Formula & Space group & Case & Functional & Remark & Result & experimental value \\
\hline
NaCl-type SrO & - & - & r2SCAN+D3(BJ) & - & E$_f$ -3.05 eV/atom & formation enthalpy = -141 kcal/mol (rock salt) \\
MoCu$_4$Al$_3$ & P4/mmm, #123 & - & PBEsol & - & bulk modulus B 155 GPa & - \\
RbSe & Immm, #71 & - & PBEsol & - & volume per atom 40.9 Å³/atom & - \\
ReAlGe & P4/nmm, #129 & - & PET-OMAD-S (machine-learned potential) & - & arithmetic mean of the Voigt and Reuss shear moduli 135.1 GPa; E$_{VRH}$ 327.7 GPa; C$_{11}$ 334.9 GPa; C$_{12}$ 124.2 GPa; C$_{13}$ 106.8 GPa; C$_{33}$ 363.8 GPa & - \\
chalcopyrite CdSnP$_2$ & I$\bar{4}$2d, #122 & - & B1WC & - & theoretical band gap E$_g$ 1.14 eV & band gap = 1.17 eV (chalcopyrite, direct, lowest interband transition A) \\
CaMg$_2$P$_2$ & P$\bar{3}$m1, #164 & - & PBEsol & - & hole eff. mass (directional harmonic avg.) 0.328 m₀; arithmetic mean of the Voigt and Reuss shear moduli 43.52 GPa; E$_{VRH}$ 105.2 GPa; C$_{11}$ 122.3 GPa; C$_{12}$ 40.74 GPa & - \\
Ba3InO & Pm-3m & +2% biaxial strain in the (001) plane & rev-vdW-DF2 & - & N(E) within ~0.2 eV of E$_F$ 0.952 states/eV per atom & - \\
Ta$_4$Rh & I4/m, #87 & - & r2SCAN & - & E$_f$ -0.24 eV/atom & - \\
LiSr$_2$CuO$_4$ & P4/mmm, #123 & - & SevenNet-0 (machine-learned potential) & - & lowest q = 0 optical phonon frequency ν$_{opt}$ (minus sign if imaginary) 91.26 cm^-1 & - \\
NbRu$_2$ & Immm, #71 & - & r2SCAN & - & polycrystalline shear wave velocity 2.718 km/s; Debye characteristic temperature from elastic data 368.9 K & - \\
LaPtAs & P-6m2 & - & PBEsol+SOC & - & N(E) within ~0.2 eV of E$_F$ 0.382 states/eV per atom; average v$_F$ 3.548 10⁵ m/s & - \\
MgCd2Sn & P4/mmm & - & PET-OMAD-S (machine-learned potential) & - & arithmetic mean of the Voigt and Reuss shear moduli 13.67 GPa; E$_{VRH}$ 37.86 GPa; C$_{11}$ 76.20 GPa; C$_{12}$ 40.73 GPa; C$_{13}$ 46.98 GPa; C$_{33}$ 70.86 GPa & - \\
GeH$_4$ & I$\bar{4}$3m, #217 & - & LDA & - & theoretical E$_g$^dir 5.751 eV & - \\
L12 HfIr$_3$ & - & - & r2SCAN & - & lowest q = 0 optical phonon frequency ν$_{opt}$ (minus sign if imaginary) 131.7 cm^-1 & - \\
PdRh$_3$ & P$\bar{6}$m2, #187 & - & AM05 & - & E$_f$ 0.08 eV/atom & - \\
Ti2ZnSn & C2/m & - & SG4 & - & N(E) within ~0.4 eV of E$_F$ 0.805 states/eV per atom & - \\
YPtGe & P6$_3$mc, #186 & - & MACE-MPA-0 (machine-learned potential) & - & C$_{44}$ 50.33 GPa; Poisson's ratio ν$_H$ in the Hill approximation 0.328; polycrystalline longitudinal sound velocity 4.099 km/s; polycrystalline shear wave velocity 2.072 km/s; Debye characteristic temperature from elastic data 254.2 K & - \\
Cs2AlH5 & P4/mmm & - & r2SCANh & - & theoretical E$_g$^dir 3.679 eV & - \\
ordered ZnSe$_{0.5}$Te$_{0.5}$ & P3m1, #156 & - & LDA & - & effective mass of electrons 0.09 m₀ & - \\
Nb$_5$MoSn$_2$ & P$\bar{4}$m2, #115 & - & HSE06 & - & theoretical band gap E$_g$ 0.00 eV & - \\
ZrTi2CdIn2 & I4/mmm & - & LDA & - & theoretical band gap E$_g$ 0.00 eV & - \\
Ba$_6$Bi$_2$SbBr$_3$ & C2/m, #12 & - & r2SCAN & doubtful & ⟨ε$_∞$⟩ 6.178; orientationally averaged refractive index in the long-wavelength limit 2.486 & - \\
hexagonal NbSi$_2$ & - & - & HSE06 & - & N(E) within ~0.2 eV of E$_F$ 0.294 states/eV per atom & - \\
ordered Ta$_2$W$_{0.5}$Mo$_{0.5}$ & P4/mmm, #123 & - & r2SCAN+rVV10 & - & theoretical band gap E$_g$ 0.00 eV & - \\